Computed values

Ru(0001), with a quarter layer of O in hcp hollows (2×2), surface Ru atom (bonded to H and 9 Ru, and to C of the adsorbate; 1.2 Å below the adsorbate-free surface's top heavy atom) beside intact adsorbed Ru(EtCp)2, coverage 0.99 per nm² by RPBE ΔSCF on r²SCAN+rVV10 geometries (remark: its lab check passed, but had no case like this) → core-level Ru 3d5/2 binding energy (from the Fermi level, calibrated to one measured line) 279.63 eV, core-level Ru 3d5/2 binding-energy shift (relative to the substrate's own line) -0.36 eV
bare RuAl (110) substrate, surface Ru atom (bonded to 6 Al and 4 Ru, and to Cl of the adsorbate; 0.1 Å above the adsorbate-free surface's top heavy atom; one of 2 alike) beside reacted SiH2Cl2 (split into ClSi (on Ru), 2 × H (on Ru) and Cl (on Al and Ru)), adsorbed at an areal density of 1.00/nm² by RPBE ΔSCF on r²SCAN+rVV10 geometries (remark: its lab check passed, but had no case like this; its calibration, in a metal, may not carry over; other products may be lower) → core-level Ru 3d5/2 binding energy (from the Fermi level, calibrated to one measured line) 278.71 eV